First-principles data

YRe2SiC in #63 by GGA-PBEsol -> D(E) averaged from about 0.2 eV below to about 0.2 eV above EF 0.442 states/eV per atom